DFT results

PBEsol predicts that triclinic Mo1 O6 W1 (space group P-1) (remark: doubtful) has a hole effective mass (harmonic mean over directions) of 2.841 mₑ.